Calculations on CeSi in Pnma, no. 62 (uniaxial [010] strain of -1.6%) with DFT-PBEsol yield an electronic density of states near the Fermi level (within about 0.2 eV) of 3.084 states/eV per atom, a spin polarization around the Fermi energy of 42.07 %, a maximum local spin moment of 0.394 μB, a strain energy Es of 1.524 meV per atom and a uniaxial stress (+ tensile, − compressive) of -1.507 GPa. Calculations on AgIn5 in Cmmm, no. 65 (under biaxial strain of -0.8% in the (100) plane) with DFT-PBEsol yield an electronic density of states near the Fermi level (within about 0.2 eV) of 0.422 states/eV per atom, a strain energy Es of 0.684 meV per atom and an average of the two in-plane principal stresses (tension taken as positive) of -0.517 GPa.